hydrogenated amorphous silicon carbonitride (SiCN:H) with 39% H (modelled as Si36N22C28H54), reaction Si-CH3 + NH3 → Si-NH2 + CH4 of one molecule with one Si-CH3 bond, at one 1.87 Å bond picked as typical, with the attacked Si bonded to 2 N and 2 C, and the leaving C to 3 H and 1 Si at angles of 110°, 111° and 113° to the bond, with the molecule beside it, before it reacts
functional: r2SCAN+rVV10
remark: the glass is a bond-switching model
Bader charge of the attacked Si: 2.94 e
Bader charge of the leaving C: -0.72 e
Bader charge of the molecule's N: -1.18 e
Bader charge of the transferred H: 0.39 e

amorphous SiC:H dielectric whose H atomic fraction is 42% (represented by Si40C44H60), reaction Si-H + HCl → Si-Cl + H2 of one molecule with one Si-H bond, at one 1.51 Å bond picked as typical, with the attacked Si bonded to 1 H and 3 C, and the leaving H to 1 Si, in the product
functional: r2SCAN+rVV10
remark: the glass is a bond-switching model
Bader charge of the attacked Si: 2.79 e
Bader charge of the molecule's Cl: -0.77 e